formula & case & method & remark & added area-specific resistance vs. the undoped boundary [fΩ m²] & resistance-area product [fΩ m²] & mean electron reflectivity [%] & ballistic Landauer conductance per unit area [×10¹⁵ S/m²] \\
\hline
Al at the Σ3 (111)[1-10] symmetric tilt grain boundary (coherent twin) in fcc Rh & substituting for Rh, 1.33 solute atoms per nm² & LAK + Landauer transport & the same calculation in r2SCAN missed its lab check on pure metals' clean boundaries; may not be converged & 0.0819 & 0.149 & 25.0 & 1.678 \\
B solute at the Σ5 (210)[001] STGB in bcc Mo & substituting for Mo, 1.13 solute atoms per nm² & PBEsol + Landauer transport & the same calculation in r2SCAN missed its lab check on pure metals' clean boundaries; the solute changed the boundary's structure; may not be converged & -0.090 & 0.817 & 50.6 & 0.6190 \\